First-principles data

amorphous B0.37Si0.32Y0.31O0.66N0.66
functional: r2SCAN+rVV10
remark: a learned potential made the glass
harmonic vibrational heat capacity per unit mass at 500 K: 0.754 J/(g K)
harmonic vibrational heat capacity per unit mass at 600 K: 0.802 J/(g K)

amorphous Te77Sb12In11
functional: r2SCAN+rVV10
remark: a learned potential made the glass
harmonic vibrational heat capacity per unit mass at 500 K: 0.197 J/(g K)
harmonic vibrational heat capacity per unit mass at 600 K: 0.198 J/(g K)

amorphous Sb31As26Se32Te11
functional: r2SCAN+rVV10
remark: a learned potential made the glass
harmonic vibrational heat capacity per unit mass at 500 K: 0.255 J/(g K)
harmonic vibrational heat capacity per unit mass at 600 K: 0.256 J/(g K)

amorphous SiO2-MgO (31 mol% MgO, balance SiO2)
functional: r2SCAN+rVV10
remark: a learned potential made the glass
harmonic vibrational heat capacity per unit mass at 100 K: 0.274 J/(g K)
harmonic vibrational heat capacity per unit mass at 150 K: 0.438 J/(g K)
harmonic vibrational heat capacity per unit mass at 200 K: 0.574 J/(g K)
harmonic vibrational heat capacity per unit mass at 250 K: 0.686 J/(g K)
harmonic vibrational heat capacity per unit mass at 300 K: 0.777 J/(g K)
harmonic vibrational heat capacity per unit mass at 400 K: 0.912 J/(g K)

amorphous Al2O3-MgO (42.5 mol% MgO, balance Al2O3)
functional: r2SCAN+rVV10
remark: a learned potential made the glass
harmonic vibrational heat capacity per unit mass at 100 K: 0.244 J/(g K)
harmonic vibrational heat capacity per unit mass at 150 K: 0.425 J/(g K)
harmonic vibrational heat capacity per unit mass at 200 K: 0.583 J/(g K)
harmonic vibrational heat capacity per unit mass at 250 K: 0.711 J/(g K)
harmonic vibrational heat capacity per unit mass at 300 K: 0.811 J/(g K)
harmonic vibrational heat capacity per unit mass at 400 K: 0.949 J/(g K)

amorphous Fe39B25Co21Y15
functional: DFT-r2SCAN
remark: a learned potential made the glass
harmonic vibrational heat capacity per unit mass at 100 K: 0.231 J/(g K)
harmonic vibrational heat capacity per unit mass at 150 K: 0.314 J/(g K)
harmonic vibrational heat capacity per unit mass at 200 K: 0.366 J/(g K)
harmonic vibrational heat capacity per unit mass at 250 K: 0.399 J/(g K)
harmonic vibrational heat capacity per unit mass at 300 K: 0.421 J/(g K)
harmonic vibrational heat capacity per unit mass at 400 K: 0.448 J/(g K)

amorphous SiO2-B2O3-SrO (22 mol% B2O3 and 14.6 mol% SrO, balance SiO2)
functional: r2SCAN+rVV10
remark: a learned potential made the glass
harmonic vibrational heat capacity per unit mass at 500 K: 0.921 J/(g K)
harmonic vibrational heat capacity per unit mass at 600 K: 0.986 J/(g K)

amorphous SnO2-In2O3-SiO2-Ga2O3 (27.7 mol% SiO2, 17 mol% In2O3 and 8.8 mol% Ga2O3, balance SnO2)
functional: r2SCAN+rVV10
remark: a learned potential made the glass
harmonic vibrational heat capacity per unit mass at 100 K: 0.176 J/(g K)
harmonic vibrational heat capacity per unit mass at 150 K: 0.261 J/(g K)
harmonic vibrational heat capacity per unit mass at 200 K: 0.329 J/(g K)
harmonic vibrational heat capacity per unit mass at 250 K: 0.381 J/(g K)
harmonic vibrational heat capacity per unit mass at 300 K: 0.421 J/(g K)
harmonic vibrational heat capacity per unit mass at 400 K: 0.475 J/(g K)

amorphous Si0.929H0.071 (ρ = 2.4 g/cm³)
functional: r2SCAN+rVV10
remark: a learned potential made the glass
harmonic vibrational heat capacity per unit mass at 500 K: 0.853 J/(g K)
harmonic vibrational heat capacity per unit mass at 600 K: 0.878 J/(g K)

amorphous Fe67B25P8
functional: DFT-r2SCAN
remark: a learned potential made the glass
harmonic vibrational heat capacity per unit mass at 100 K: 0.234 J/(g K)
harmonic vibrational heat capacity per unit mass at 150 K: 0.341 J/(g K)
harmonic vibrational heat capacity per unit mass at 200 K: 0.411 J/(g K)
harmonic vibrational heat capacity per unit mass at 250 K: 0.458 J/(g K)
harmonic vibrational heat capacity per unit mass at 300 K: 0.488 J/(g K)
harmonic vibrational heat capacity per unit mass at 400 K: 0.525 J/(g K)

amorphous In0.9Zn0.1O1.45
functional: r2SCAN+rVV10
remark: a learned potential made the glass
harmonic vibrational heat capacity per unit mass at 500 K: 0.420 J/(g K)
harmonic vibrational heat capacity per unit mass at 600 K: 0.431 J/(g K)

amorphous B2O3/Li2O-doped SiO2 (16 mol% B2O3 and 7.4 mol% Li2O)
functional: r2SCAN+rVV10
remark: a learned potential made the glass
harmonic vibrational heat capacity per unit mass at 100 K: 0.292 J/(g K)
harmonic vibrational heat capacity per unit mass at 150 K: 0.453 J/(g K)
harmonic vibrational heat capacity per unit mass at 200 K: 0.590 J/(g K)
harmonic vibrational heat capacity per unit mass at 250 K: 0.707 J/(g K)
harmonic vibrational heat capacity per unit mass at 300 K: 0.806 J/(g K)
harmonic vibrational heat capacity per unit mass at 400 K: 0.961 J/(g K)

amorphous Te66Ge18Se16
functional: r2SCAN+rVV10
remark: a learned potential made the glass
harmonic vibrational heat capacity per unit mass at 500 K: 0.224 J/(g K)
harmonic vibrational heat capacity per unit mass at 600 K: 0.225 J/(g K)

amorphous Si81N19 at 2.513 g/cm³
functional: r2SCAN+rVV10
remark: a learned potential made the glass
harmonic vibrational heat capacity per unit mass at 100 K: 0.264 J/(g K)
harmonic vibrational heat capacity per unit mass at 150 K: 0.429 J/(g K)
harmonic vibrational heat capacity per unit mass at 200 K: 0.558 J/(g K)
harmonic vibrational heat capacity per unit mass at 250 K: 0.653 J/(g K)
harmonic vibrational heat capacity per unit mass at 300 K: 0.722 J/(g K)
harmonic vibrational heat capacity per unit mass at 400 K: 0.811 J/(g K)

amorphous Hf0.77Si0.15Zr0.08O0.96N0.69
functional: r2SCAN+rVV10
remark: a learned potential made the glass
harmonic vibrational heat capacity per unit mass at 500 K: 0.333 J/(g K)
harmonic vibrational heat capacity per unit mass at 600 K: 0.346 J/(g K)

amorphous S50Te33Ge17
functional: r2SCAN+rVV10
remark: a learned potential made the glass
harmonic vibrational heat capacity per unit mass at 500 K: 0.342 J/(g K)
harmonic vibrational heat capacity per unit mass at 600 K: 0.346 J/(g K)